DFT results

* CaIrF6 (No. 225): DFT-r2SCAN NN Ir–F separation 1.94 Å, NN Ca–F separation 2.24 Å
* BaSr2Ag9 (No. 166): DFT-r2SCAN L* 89, CIELAB a* (+ red, − green) 0.00, b* coordinate in CIELAB colour space 6, CIELAB chroma C* 6
* ordered NiRhGe0.5Si0.5 (No. 26): DFT-r2SCAN ⟨V_Bader⟩(Ni) 10.9 Å³, ⟨V_Bader⟩(Rh) 15.3 Å³, ⟨V_Bader⟩(Ge) 12.0 Å³, ⟨V_Bader⟩(Si) 9.8 Å³
* Cs2CrPu3O12 (No. 166): r2SCAN shifted to the HSE06 gap refractive index perpendicular to the c axis at 589 nm 2.99, index of refraction for c-polarized light (589 nm) 2.90
* Ti4Nb4Pt (Fmmm): DFT-r2SCAN plasma frequency ωp 2.53 eV, rms band velocity at the Fermi level 2.07 ×10⁵ m/s, ρλ 18.1 ×10⁻¹⁶ Ω m², ωp,min 2.39 eV, ħω_p (max) 2.66 eV, resistivity × MFP along the best axis 16.2 ×10⁻¹⁶ Ω m²
* Ag2HfF6 (No. 189): r2SCAN shifted to the HSE06 gap refractive index perpendicular to the c axis at 589 nm 1.71, index of refraction for c-polarized light (589 nm) 1.72
* TaNbC (No. 156): DFT-r2SCAN interband contribution to ε2 at 0.5 eV 53, interband contribution to ε2 at 0.75 eV 47, interband contribution to ε2 at 1 eV 37, interband contribution to ε2 at 1.25 eV 29, interband contribution to ε2 at 1.5 eV 24, interband contribution to ε2 at 2 eV 21
* C36H16N4O2 (No. 2): r2SCAN+rVV10 pressure coefficient of the band gap dE_g/dP -65.3 meV/GPa, calculated band gap volume deformation potential 0.94 eV, calculated rate of change of the minimum vertical gap with the natural logarithm of volume 0.80 eV, bulk modulus of elasticity 14.4 GPa
* PdSi3As2 (No. 1): DFT-r2SCAN interband contribution to ε2 at 3 eV 18, interband contribution to ε2 at 5 eV 13
* Ba3Ag2Bi4 (No. 12): r2SCAN+rVV10 R at λ = 450 nm 48 %, R at λ = 550 nm 44 %, R at λ = 633 nm 42 %, R at λ = 650 nm 41 %
* AuNb2Se6 (No. 12): r2SCAN+rVV10 Au 5d projected DOS at the Fermi level (states/eV per Au atom) 0.25, Nb 4d projected DOS at the Fermi level (states/eV per Nb atom) 0.50, Se 4p projected DOS at the Fermi level (states/eV per Se atom) 0.27
* Li4Mn3Sn5O16 (No. 8): r2SCAN+U E_hull 26 meV atom⁻¹, density 5.43 g cm⁻³, energy of formation including the spin-orbit interaction -2.036 eV per atom
* LiFeN (No. 62): DFT-r2SCAN NN Fe–N separation 1.88 Å, NN Li–N separation 2.05 Å
* Y4MgIn3 (No. 139): DFT-r2SCAN number of electrons in occupied 4d states per Y atom 2.2, barycentre of the filled part of the Y 4d band referenced to the Fermi energy -1.70 eV, number of electrons in occupied 5s states per In atom 1.2, barycentre of the filled part of the In 5s band referenced to the Fermi energy -5.86 eV, number of electrons in occupied 5p states per In atom 2.4, barycentre of the filled part of the In 5p band referenced to the Fermi energy -2.05 eV
* NASICON-type Na4Hf2Ge3O12: r2SCAN with spin–orbit coupling spin-splitting energy ΔE (VB) 0.00 meV, k-linear spin-splitting coefficient of the valence band 0.00 eV Å, conduction band spin-splitting energy 0.00 meV, conduction band spin splitting parameter αc 0.00 eV Å
* Na3CeTi2Se6 (No. 12): DFT-r2SCAN μ0M 0.12 T, spin polarization P at the Fermi energy 100 %
* Pd7Cu4Sn (P-3m1): DFT-r2SCAN mean Bader effective charge QB of Pd -0.26 e, mean Bader effective charge QB of Cu 0.24 e, mean Bader effective charge QB of Sn 0.87 e
* Sc2CuAl9 (P4/mmm): DFT-r2SCAN Cu NQCC (absolute value) 5.23 MHz, highest-frequency Cu NQR line 2.62 MHz
* Zr2SnSb2 (P4/mbm): DFT-r2SCAN free-carrier plasma energy without interband screening 3.03 eV, unscreened plasma energy (minimum over polarisation directions) 2.70 eV, lowest volume plasmon energy Ep 16.42 eV, solar absorptivity of the opaque material 47 %, T_vis of a 10 nm film 24 %, width of the hyperbolic region 0.00 eV
* La2Pd3Al2 (No. 63): DFT-r2SCAN (remark: metallic, and in good metals electrons carry most of the heat) electronic thermal conductivity from the Wiedemann–Franz law at room temperature 14 W m-1 K-1, ratio of bulk to shear moduli (K/G) 4.69, speed of longitudinal sound waves 3.97 km/s, shear wave velocity 1.62 km/s, average elastic wave velocity vm 1.83 km/s, Debye temperature (ΘD) 196 K, κL,min 0.52 W m-1 K-1
* AgBiSnTe3 (P21/m): r2SCAN+rVV10 E_hull 58 meV atom⁻¹, E_coh per atom 2.96 eV per atom, density 7.35 g cm⁻³, energy of formation including the spin-orbit interaction -0.136 eV per atom
* SrNbO2N (I4cm): DFT-r2SCAN mh (∥ ab) 12 m_e, hole effective mass along the c axis 0.19 m_e
* CsRbGeSe2S (No. 12): r2SCAN+rVV10 ΔHf -1.08 eV per atom
* YSc4S4 (No. 12): DFT-r2SCAN ⟨V_Bader⟩(Y) 14.3 Å³, ⟨V_Bader⟩(Sc) 15.2 Å³, ⟨V_Bader⟩(S) 25.6 Å³